Simulation summary

[a mean-field microkinetic model on rev-vdW-DF2 (worse than guessing on published processes)] three-step thermal ALD of Mo5Si3 with MoF5, SiH4 and H2 pulses, in that order, on Si-terminated Mo5Si3(110), doses: 10 Pa for 2 s then 100 Pa for 10 s then 100 Pa for 10 s, with 5 s purges (remark: this model missed its lab check; growth from the precursor alone may be false; some by-products' volatility is assumed; saturation is unsure, as dense layers rebuild the surface; self-limited growth, off the film's composition; the amount may depend on the film's assumed reach): net GPC (Mo, 300 °C) = 1.4 atoms/nm², net GPC (Si, 300 °C) = 2.7 atoms/nm², net GPC (Mo, 400 °C) = 5.5 atoms/nm², net GPC (Si, 400 °C) = 11 atoms/nm²
[a mean-field microkinetic model on optB88-vdW//rev-vdW-DF2 (worse than guessing on published processes)] thermal ALD of MoSi2 on the Si-terminated MoSi2(10-11) surface of the hexagonal phase, with MoO2Cl2, Si2Cl6 and H2 as first, second and third reactants, doses: 10 Pa for 2 s then 100 Pa for 10 s then 100 Pa for 10 s, with 5 s purges (remark: this model missed its lab check; some by-products' volatility is assumed; saturation is unsure, as dense layers rebuild the surface; no growth of MoSi2, with solid SiO2 favoured; that may be false, as this functional puts deposition too far uphill): net GPC (Mo, 100 °C) = 0.00 atoms/nm², net GPC (Si, 100 °C) = 0.00 atoms/nm², net GPC (Mo, 200 °C) = 0.00 atoms/nm², net GPC (Si, 200 °C) = 0.00 atoms/nm², net GPC (Mo, 300 °C) = 0.00 atoms/nm², net GPC (Si, 300 °C) = 0.00 atoms/nm²
[a mean-field microkinetic model on optB88-vdW//rev-vdW-DF2 (worse than guessing on published processes)] thermal ALD growth of Mo on the Mo(111) surface by alternating pulses of CpMo(η3-allyl)(CO)2 and O2, doses: 10 Pa for 2 s then 100 Pa for 10 s, with 5 s purges (remark: this model missed its lab check; the growth of metal is probably false, as such processes give oxides; the precursor already loosens a ligand as it lands; the model has no sink for the precursor's carbon, so any that stays limits growth; saturation is unsure, as dense layers rebuild the surface; self-limited growth): net GPC (Mo, 400 °C) = 3.7 atoms/nm²